{"compound": "N₂ adsorbed on the (101̄2) facet of NbSi₂ with Si as the terminating layer", "method": "detailed balance with unit sticking on r²SCAN+rVV10//rev-vdW-DF2", "remark": "the same calculation in rev-vdW-DF2 missed its lab check on binding energies", "log10(k_des/s⁻¹) at 200 °C": 11.1, "log10(k_des/s⁻¹) at 300 °C": 11.8, "log10(k_des/s⁻¹) at 400 °C": 12.3}
{"compound": "SiCl₃CH₂CHCH₂ adsorbed on the (111) facet of NiSi₂ with Si as the terminating layer", "method": "detailed balance with unit sticking on r²SCAN+rVV10//rev-vdW-DF2", "remark": "the same calculation in rev-vdW-DF2 missed its lab check on binding energies", "log10(k_des/s⁻¹) at 200 °C": 5.8, "log10(k_des/s⁻¹) at 300 °C": 8.1, "log10(k_des/s⁻¹) at 400 °C": 9.7}
{"compound": "HMe-amd adsorbed on Sc/Si-terminated ScSi(010) (axes c < a < b)", "system": "HMe-amd: N,N'-dimethylacetamidine", "method": "detailed balance with unit sticking on rev-vdW-DF2", "remark": "this method missed its lab check on binding energies; the program warned about an electronic state", "log10(k_des/s⁻¹) at 200 °C": 1.1, "log10(k_des/s⁻¹) at 300 °C": 4.1, "log10(k_des/s⁻¹) at 400 °C": 6.2}
{"compound": "SiCl3N(CH3)2 adsorbed on Mo/Si-terminated tetragonal MoSi2(110)", "method": "detailed balance with unit sticking on rev-vdW-DF2", "remark": "this method missed its lab check on binding energies", "log10(k_des/s⁻¹) at 200 °C": 0.7, "log10(k_des/s⁻¹) at 300 °C": 3.7, "log10(k_des/s⁻¹) at 400 °C": 5.8}